First-principles data

GGA-PBEsol run on Mg2CdZnTe4 [Pm] finished: unit cell dimension a = 7.791 Å, length of lattice vector b = 4.494 Å, unit-cell parameter c = 7.794 Å, crystal density = 4.753 g cm⁻³, mean nearest-neighbor separation = 2.712 Å, lattice angle β of the conventional cell = 109.4 deg